[the study of doping limits (r2SCAN, against HSE06's band edges)] BaLaAuS3 (Cmcm): n-type doping limit below the conduction band minimum = 1.333 eV, p-type pinning energy relative to the VBM = 0.19 eV
[the study of doping limits (r2SCAN, against HSE06's band edges)] Cu2GeTeS2 (Imm2): n-type doping limit below the conduction band minimum = 0.26 eV, p-type pinning energy relative to the VBM = -0.49 eV
[the study of doping limits (r2SCAN+rVV10, against HSE06's band edges)] ZnPrSbO (P4/nmm): n-type doping limit below the conduction band minimum = 0.19 eV, p-type pinning energy relative to the VBM = -1.14 eV
[the study of doping limits (r2SCAN+rVV10, against HSE06's band edges)] Be4CdTe5 (I-4m2): n-type doping limit below the conduction band minimum = 1.002 eV, p-type pinning energy relative to the VBM = -0.83 eV
[the study of doping limits (r2SCAN+rVV10, against HSE06's band edges)] defect chalcopyrite Ga2HgS4: n-type doping limit below the conduction band minimum = 0.26 eV
[the study of doping limits (r2SCAN, against HSE06's band edges)] Hf5K4O12 (P-3m1): n-type doping limit below the conduction band minimum = 0.01 eV, p-type pinning energy relative to the VBM = 0.47 eV
[the study of doping limits (r2SCAN+rVV10, against HSE06's band edges)] Mg2TeS (I-42d): n-type doping limit below the conduction band minimum = -0.33 eV, p-type pinning energy relative to the VBM = 0.33 eV
[the study of doping limits (r2SCAN, against HSE06's band edges)] TaCuK2S4 (Fddd): n-type doping limit below the conduction band minimum = 0.92 eV, p-type pinning energy relative to the VBM = -0.08 eV, doping limit (lesser of n-type and p-type) = -0.08 eV
[the study of doping limits (r2SCAN, against HSE06's band edges)] Sr2CdAs2 (Cmc21): n-type doping limit below the conduction band minimum = -0.30 eV, p-type pinning energy relative to the VBM = -0.10 eV
[the study of doping limits (r2SCAN+rVV10, against HSE06's band edges)] TiMgN2 (R-3m): n-type doping limit below the conduction band minimum = -0.269 eV, p-type pinning energy relative to the VBM = 0.74 eV
[the study of doping limits (r2SCAN, against HSE06's band edges)] AlInZn3O6 (R3m): n-type doping limit below the conduction band minimum = 0.29 eV, p-type pinning energy relative to the VBM = 1.58 eV
[the study of doping limits (r2SCAN+rVV10, against HSE06's band edges)] Bi2MgTe4 (R-3m): n-type doping limit below the conduction band minimum = 0.52 eV, p-type pinning energy relative to the VBM = 0.36 eV, max(n-type doping limit below CBM, p-type doping limit above VBM) = 0.52 eV
[the study of doping limits (r2SCAN+rVV10, against HSE06's band edges)] stannite CdCu2SiTe4: n-type doping limit below the conduction band minimum = 0.767 eV, p-type pinning energy relative to the VBM = -0.09 eV
[the study of doping limits (r2SCAN, against HSE06's band edges)] Cd3BeSe4 (P-43m): n-type doping limit below the conduction band minimum = -0.38 eV, p-type pinning energy relative to the VBM = -0.12 eV
[the study of doping limits (r2SCAN, against HSE06's band edges)] double perovskite WMgBa2O6 (Fm-3m): n-type doping limit below the conduction band minimum = -0.10 eV, p-type pinning energy relative to the VBM = 0.94 eV
[the study of doping limits (r2SCAN+rVV10, against HSE06's band edges)] Ga2CuLiTe4 (I-4): n-type doping limit below the conduction band minimum = 0.83 eV, p-type pinning energy relative to the VBM = -0.03 eV
[the study of doping limits (r2SCAN, against HSE06's band edges)] ZnAgPrAs2 (P3m1): n-type doping limit below the conduction band minimum = 0.606 eV, p-type pinning energy relative to the VBM = 0.25 eV
[the study of doping limits (r2SCAN+rVV10, against HSE06's band edges)] InSb2S4I (C2/m): n-type doping limit below the conduction band minimum = 0.40 eV
[the study of doping limits (r2SCAN, against HSE06's band edges)] ZrHf2N4 (Cmcm): n-type doping limit below the conduction band minimum = -1.49 eV, p-type pinning energy relative to the VBM = 0.37 eV, doping limit (lesser of n-type and p-type) = -1.49 eV
[the study of doping limits (r2SCAN, against HSE06's band edges)] Ba2BiSbO6 (R-3): n-type doping limit below the conduction band minimum = 0.98 eV, p-type pinning energy relative to the VBM = 0.11 eV
[the study of doping limits (r2SCAN+rVV10, against HSE06's band edges)] AuPrTe2 (Pbcm): n-type doping limit below the conduction band minimum = 0.04 eV
[the study of doping limits (r2SCAN, against HSE06's band edges)] 2H-NbLiSe2: n-type doping limit below the conduction band minimum = 0.719 eV, p-type pinning energy relative to the VBM = -1.93 eV
[the study of doping limits (r2SCAN, against HSE06's band edges)] HgAg2SiS4 (I-42m): n-type doping limit below the conduction band minimum = 0.45 eV, p-type pinning energy relative to the VBM = 0.35 eV, max(n-type doping limit below CBM, p-type doping limit above VBM) = 0.45 eV
[the study of doping limits (r2SCAN, against HSE06's band edges)] IrPS (P213): n-type doping limit below the conduction band minimum = -0.09 eV, p-type pinning energy relative to the VBM = 0.28 eV, doping limit (lesser of n-type and p-type) = -0.09 eV
[the study of doping limits (r2SCAN, against HSE06's band edges)] InBa2O3Br (P4/nmm): n-type doping limit below the conduction band minimum = 0.30 eV, p-type pinning energy relative to the VBM = 0.79 eV
[the study of doping limits (r2SCAN, against HSE06's band edges)] Ga2SbP (I-42d): n-type doping limit below the conduction band minimum = 0.08 eV, p-type pinning energy relative to the VBM = -0.76 eV
[the study of doping limits (r2SCAN, against HSE06's band edges)] LaBiO4 (C2/c): n-type doping limit below the conduction band minimum = -0.17 eV
[the study of doping limits (r2SCAN, against HSE06's band edges)] Cd3HgTe4 (I-42m): n-type doping limit below the conduction band minimum = -0.25 eV, p-type pinning energy relative to the VBM = -0.19 eV
[the study of doping limits (r2SCAN+rVV10, against HSE06's band edges)] chalcopyrite GaCuS2 (I-42d): n-type doping limit below the conduction band minimum = 0.77 eV, p-type pinning energy relative to the VBM = -0.35 eV
[the study of doping limits (r2SCAN+rVV10, against HSE06's band edges)] YLi3S3 (R-3): n-type doping limit below the conduction band minimum = 0.38 eV, p-type pinning energy relative to the VBM = 1.45 eV
[the study of doping limits (r2SCAN+rVV10, against HSE06's band edges)] GaCd2AgSe4 (Cm): n-type doping limit below the conduction band minimum = 0.13 eV, p-type pinning energy relative to the VBM = 0.20 eV
[the study of doping limits (r2SCAN, against HSE06's band edges)] Zn3MgO4 (Cm): n-type doping limit below the conduction band minimum = -1.53 eV, p-type pinning energy relative to the VBM = 0.25 eV, doping limit (lesser of n-type and p-type) = -1.53 eV